Simulation summary

| compound | space group | theory | N(E) within ~0.2 eV of EF [states/eV per atom] | spin polarisation in the vicinity of the Fermi level [%] | largest on-site spin moment [μ_B] |
|---|---|---|---|---|---|
| PrPd2Sb2 | I4/mmm | PBE+U | 1.185 | 71.53 | 2.167 |